First-principles data

Formula  Symmetry  System  Theory  Remark  Result
PtCo2Pd  #156  lattice parameters set to FeCo2Pd values  PBEsol+DMFT  -  largest local d moment surviving at long times in the paramagnet 1.002 μB; instantaneous d-shell moment (maximum over sites) 1.690 μB; quasiparticle mass renormalisation 2.244
Mg2CrTaN4  P2/m  -0.75% uniaxial strain along [100]  PBEsol+DMFT  -  largest local d moment surviving at long times in the paramagnet 2.829 μB; instantaneous d-shell moment (maximum over sites) 3.057 μB
CuPtOCl2  C2/c  on the lattice of PdPtOCl2  PBEsol+DMFT  -  largest local d moment surviving at long times in the paramagnet 0.003 μB; instantaneous d-shell moment (maximum over sites) 0.160 μB; quasiparticle mass renormalisation 1.000
SrCaFeGeO6  #216  lattice parameters set to SrCaFeSnO6 values  PBEsol+DMFT  -  largest local d moment surviving at long times in the paramagnet 3.948 μB; instantaneous d-shell moment (maximum over sites) 4.087 μB
LuNi3Si2  #191  -  PBEsol+DMFT  -  largest local d moment surviving at long times in the paramagnet 0.066 μB; instantaneous d-shell moment (maximum over sites) 0.998 μB; quasiparticle mass renormalisation 1.193
ScTi2BiO6  #107  -  PBEsol+DMFT  -  largest local d moment surviving at long times in the paramagnet 0.940 μB; instantaneous d-shell moment (maximum over sites) 1.397 μB; quasiparticle mass renormalisation 4.162
Fe5CoNi2  I4/mmm  -1% biaxial strain in the (001) plane  PBEsol+DMFT  -  largest local d moment surviving at long times in the paramagnet 1.655 μB; instantaneous d-shell moment (maximum over sites) 2.324 μB; quasiparticle mass renormalisation 3.404
Ta4Co7Ag  #166  uniaxially strained by -1% along [1-100]  PBEsol+DMFT  -  largest local d moment surviving at long times in the paramagnet 0.335 μB; instantaneous d-shell moment (maximum over sites) 1.508 μB; quasiparticle mass renormalisation 1.416
beta-Cr2N  #162  -  PBEsol+DMFT  -  largest local d moment surviving at long times in the paramagnet 0.490 μB; instantaneous d-shell moment (maximum over sites) 2.076 μB; quasiparticle mass renormalisation 1.566
Mn3B4  #71  -  PBEsol+DMFT  -  largest local d moment surviving at long times in the paramagnet 1.191 μB; instantaneous d-shell moment (maximum over sites) 2.181 μB; quasiparticle mass renormalisation 3.004
AlCo2  #227  -  PBEsol+DMFT  -  largest local d moment surviving at long times in the paramagnet 0.432 μB; instantaneous d-shell moment (maximum over sites) 1.493 μB; quasiparticle mass renormalisation 1.718
ScCrIr6  P4/mmm  -  PBEsol+DMFT  -  largest local d moment surviving at long times in the paramagnet 0.322 μB; instantaneous d-shell moment (maximum over sites) 2.075 μB; quasiparticle mass renormalisation 1.077
LiRhSe2  #166  -  PBEsol+DMFT  -  largest local d moment surviving at long times in the paramagnet 0.000 μB; instantaneous d-shell moment (maximum over sites) 1.162 μB
La2MnZnAs2S2  #115  (100) plane strained biaxially by -0.5%  PBEsol+DMFT  -  largest local d moment surviving at long times in the paramagnet 4.565 μB; instantaneous d-shell moment (maximum over sites) 4.616 μB
PdAuSb2  #164  -  PBEsol+DMFT  -  largest local d moment surviving at long times in the paramagnet 0.009 μB; instantaneous d-shell moment (maximum over sites) 0.725 μB; quasiparticle mass renormalisation 1.006
TaFeSb  #186  -  PBEsol+DMFT  -  largest local d moment surviving at long times in the paramagnet 0.093 μB; instantaneous d-shell moment (maximum over sites) 1.699 μB
NbCu7  #225  (001) plane strained biaxially by -0.8%  PBEsol+DMFT  -  largest local d moment surviving at long times in the paramagnet 1.045 μB; instantaneous d-shell moment (maximum over sites) 2.017 μB
Hf5Os4Co  P4/mmm  -  PBEsol+DMFT  -  largest local d moment surviving at long times in the paramagnet 0.459 μB; instantaneous d-shell moment (maximum over sites) 1.498 μB; quasiparticle mass renormalisation 1.328
RuFeIr4  #47  -  PBEsol+DMFT  -  largest local d moment surviving at long times in the paramagnet 1.104 μB; instantaneous d-shell moment (maximum over sites) 2.124 μB; quasiparticle mass renormalisation 1.544
Mn2Rh3As  #164  lattice parameters set to Mn2Rh3Sb values  PBEsol+DMFT  -  largest local d moment surviving at long times in the paramagnet 3.995 μB; instantaneous d-shell moment (maximum over sites) 4.086 μB
LaYCo  #71  -  PBEsol+DMFT  -  largest local d moment surviving at long times in the paramagnet 0.116 μB; instantaneous d-shell moment (maximum over sites) 1.411 μB; quasiparticle mass renormalisation 1.105
FePd5Sb  P4/mmm  -1.5% uniaxial strain along [110]  PBEsol+DMFT  -  largest local d moment surviving at long times in the paramagnet 3.052 μB; instantaneous d-shell moment (maximum over sites) 3.144 μB
alpha-TiPt  -  -  PBEsol+DMFT  -  largest local d moment surviving at long times in the paramagnet 0.218 μB; instantaneous d-shell moment (maximum over sites) 1.614 μB; quasiparticle mass renormalisation 1.205
Mn2MoN  P-6m2  -  PBEsol+DMFT  -  largest local d moment surviving at long times in the paramagnet 1.044 μB; instantaneous d-shell moment (maximum over sites) 2.305 μB; quasiparticle mass renormalisation 2.130
Co6BSn2  #189  -  PBEsol+DMFT  -  largest local d moment surviving at long times in the paramagnet 0.576 μB; instantaneous d-shell moment (maximum over sites) 1.504 μB; quasiparticle mass renormalisation 2.031
MnS  #186  lattice parameters set to MgS values  PBEsol+DMFT  -  largest local d moment surviving at long times in the paramagnet 4.796 μB; instantaneous d-shell moment (maximum over sites) 4.817 μB
B2 NiMn  Pm-3m  +0.5% biaxial strain in the (001) plane  PBEsol+DMFT  -  largest local d moment surviving at long times in the paramagnet 3.529 μB; instantaneous d-shell moment (maximum over sites) 3.681 μB
SrMnIn3  #221  -  PBEsol+DMFT  -  largest local d moment surviving at long times in the paramagnet 3.087 μB; instantaneous d-shell moment (maximum over sites) 3.364 μB
CoNi7Si2  #139  -  PBEsol+DMFT  not the ground state  largest local d moment surviving at long times in the paramagnet 1.450 μB; instantaneous d-shell moment (maximum over sites) 1.810 μB; quasiparticle mass renormalisation 3.020
AlTi2BiO6  #107  -  PBEsol+DMFT  -  largest local d moment surviving at long times in the paramagnet 0.966 μB; instantaneous d-shell moment (maximum over sites) 1.414 μB
zvyagintsevite (Pd3Pb)  -  -  PBEsol+DMFT  -  largest local d moment surviving at long times in the paramagnet 0.011 μB; instantaneous d-shell moment (maximum over sites) 0.663 μB; quasiparticle mass renormalisation 1.031
FePt2Zn  P4/mmm  -  PBEsol+DMFT  -  largest local d moment surviving at long times in the paramagnet 2.707 μB; instantaneous d-shell moment (maximum over sites) 2.890 μB